First-principles data

Crystal  Symmetry  Case  Method  Remark  Result
NbW2S5Te  -  sheet  r2SCAN  -  lattice parameter along the a axis 3.312 Å; lattice parameter b 17.14 Å; thickness excluding van der Waals radii 3.532 Å
Mn2CoPtNi8  P2/m  neutral B at an interstitial site (B_i), 24-atom supercell  PBEsol  -  average DOS within approximately ±0.4 eV of the Fermi level 1.282 states/eV per atom; spin polarisation near the Fermi level -0.91 %; net spin magnetic moment per cell 20.68 μB; maximum site-projected spin moment 2.814 μB
Tl4InBr5  I4/m  (100) surface plane, 10.3 Å thick  HSE12s+SOC  -  ionization energy 5.7 eV
YPtGa4  Cmcm  -  PBEsol  -  V/N 18 Å³/atom
K2HOCl  P21/m  -  HSE06  -  calculated band gap 5.4 eV
ordered Mg0.5Zn0.5Te  Pmn21  -  PET-MAD-S 1.6 (machine-learned potential)  -  K0 40 GPa
LiSb3O4Cl2  Amm2  Mg on the Sb site (Mg_Sb) (site 1 of 3), 1-in-9 replacement  HSE06  -  calculated maximum gap around the Fermi energy 3.440 eV; calculated gap between the highest occupied and lowest unoccupied levels 0.000 eV
WMo3Se5Te3  P1  As on the Te site (As_Te) (next to 2 Mo and 1 W), 1-in-6 replacement  PET-OMAD-S (machine-learned potential)  doubtful: it includes the strain energy of another functional's geometry  substitutional energy 0.2 eV